Simulation summary

ordered Ge₀.₂Sn₀.₈S₁.₄Se₀.₆ (P3m1) by r2SCAN+rVV10 → ΔH_f -0.46 eV/atom
Mg₂Fe₂Ge₂N (C2/m) by r²SCAN (remark: doubtful: it includes the strain energy of another functional's geometry) → ΔH_f -0.05 eV/atom
Ca₂Pt₂Zn (Immm) by r²SCAN → ΔH_f -0.95 eV/atom
La₂Cu₂S₅ (P4₂/m) by MACE-MPA-0 (machine-learned potential) → ΔH_f -1.25 eV/atom
Na₂SnBrI₃ (I4mm) by r²SCAN → ΔH_f -1.09 eV/atom
Mg2SnSe4 (Fd-3m) by r²SCAN → ΔH_f -0.97 eV/atom
Ga2GeTe (Pmn21) by MACE-MPA-0 (machine-learned potential) → ΔH_f -0.15 eV/atom
HfSnGe₂O₈ (C2/m) by r²SCAN → ΔH_f -2.31 eV/atom